DFT results

r2SCAN meta-GGA predicts that ScCaAs (I4/mmm) has a CIE L* of 58, a CIE 1976 a* coordinate of 1, a CIELAB yellow-blue coordinate b* of -14 and a C*<sub>ab</sub> of 14.

r2SCAN meta-GGA predicts that double perovskite OsInSr<sub>2</sub>O<sub>6</sub> has an electron effective mass m<sub>e</sub>* at 10° from the (001) normal of 2.0 m_e, an electron mass parallel to the b-axis of 3.3 m_e and an electron effective mass in a direction tilted 10 degrees from the a axis of 3.3 m_e.

HSE06 hybrid DFT predicts that Mo<sub>6</sub>SrTe<sub>8</sub> (R-3) has a calculated electronic band gap of 0.00 eV.

r2SCAN meta-GGA predicts that La2RuPdC (P4/mmm) has a real permittivity ε′ at 633 nm of -2.7 and a dielectric loss factor ε″ at 633 nm wavelength of 17.